Simulation summary

formula; case; theory; remark; result
W-doped Zn2SnO4 (P4122), 6.25% W_Zn, 1.5×10²¹ cm⁻³; neutral charge state, periodic dopant images, 6 O nearest neighbours, cell held at the pristine r2SCAN lattice, site symmetry 2; r²SCAN; not checked against measurements; "average relative lattice constant change expected on relaxing the supercell 0.565 %; lattice strain Δc/c₀ at zero stress 0.599 %; eigenstrain perpendicular to the c axis 0.548 %; linear lattice dilation per unit dopant density 3.66 Å3; calculated strain-only band gap change ΔEg on doping -0.071 eV"
Ge:Be (Fd-3m, [Be] = 3.4×10²⁰ cm⁻³, 0.781% of Ge sites); periodic charge-neutral doping, pristine r2SCAN lattice constants; r²SCAN; -; "average relative lattice constant change expected on relaxing the supercell -0.130 %; linear lattice dilation per unit dopant density -3.80 Å3"
hexagonal 2H-MoS2 (P63/mmc) with Mo sites 4.17% occupied by Zr (7.7×10²⁰ dopants/cm³); bulk layered phase, periodic dopants (q = 0), cell fixed to the undoped r2SCAN+rVV10 lattice; r²SCAN+rVV10; not checked against measurements; "average relative lattice constant change expected on relaxing the supercell 0.132 %; lattice strain Δc/c₀ at zero stress -1.032 %; eigenstrain perpendicular to the c axis 0.714 %; linear lattice dilation per unit dopant density 1.72 Å3; calculated strain-only band gap change ΔEg on doping -0.068 eV"